First-principles data

PBEsol run on Ta2CoCu [I4/mmm] finished: volume = 14.2 Å^3/atom
r²SCAN run on MnFeGe [Pmmn], +2.4% (001) biaxial strain finished: volume = 13.8 Å^3/atom